Within DFT (PBEsol), the B step (close-packed, with a triangular microfacet) on the (111) surface of NiSi2 (fluorite structure, unreconstructed, terrace ending in a whole Si-Ni-Si layer, one layer high, from the vicinal (331) surface with terraces 7.7 Å wide, second lowest-energy edge termination in PBEsol at midway chemical potentials, whose least coordinated atom is Ni with 4 neighbours, with 1 fewer Si atom per period than the crystal and its terraces would have) is found to have a step relaxation energy per period (unrelaxed minus relaxed) of 317 meV, a number of missing neighbors within 2.80 Å per step period, in excess of those of the terraces of 3.33, a periodicity L along the step direction of 3.81 angstrom and a h_step of 3.11 angstrom.
Within DFT (PBEsol), the step along [1-10] on the (110) surface of Mo (Im-3m) (unreconstructed, one layer high, from the vicinal (7 7 -2) surface with terraces 10.9 Å wide) is found to have a step relaxation energy per period (unrelaxed minus relaxed) of 334 meV, a number of missing neighbors within 3.25 Å per step period, in excess of those of the terraces of 4, a periodicity L along the step direction of 4.42 angstrom and a h_step of 2.21 angstrom.
Within DFT (PBEsol), the [011] step on the (100) surface of cubic titanium nitride (TiN) (Fm-3m, cubic) (unreconstructed, one layer high, from the vicinal (5 -1 1) surface with terraces 7.4 Å wide, lowest-energy edge termination in PBEsol at midway chemical potentials, whose least coordinated atom is N with 3 neighbours, with 0.5 more N atoms per period than the crystal and its terraces would have) is found to have a step relaxation energy per period (unrelaxed minus relaxed) of 658 meV, a number of missing neighbors within 2.53 Å per step period, in excess of those of the terraces of 2, a periodicity L along the step direction of 2.98 angstrom and a h_step of 2.11 angstrom.
A step running parallel to [011] on Al-terminated (100) terraces of cubic ruthenium aluminide (RuAl) (Pm-3m, cubic) (unreconstructed, one layer high, from the vicinal (5 -1 1) surface with terraces 10.5 Å wide, lowest-energy edge termination in PBEsol at midway chemical potentials, whose least coordinated atom is Al with 6 neighbours, stoichiometric) was studied in DFT (PBEsol), where its step relaxation energy per period (unrelaxed minus relaxed) equals -152 meV, its number of missing neighbors within 3.09 Å per step period, in excess of those of the terraces equals 6, its periodicity L along the step direction equals 4.21 angstrom and its h_step equals 2.98 angstrom.
Within DFT (PBEsol), the step along [3-31] on the (110) surface of MoSi2 (C11b structure, unreconstructed, one layer high, from the vicinal (4 3 -3) surface with terraces 7.9 Å wide) is found to have a step relaxation energy per period (unrelaxed minus relaxed) of 276 meV, a number of missing neighbors within 3.13 Å per step period, in excess of those of the terraces of 6, a periodicity L along the step direction of 7.82 angstrom and a h_step of 2.26 angstrom.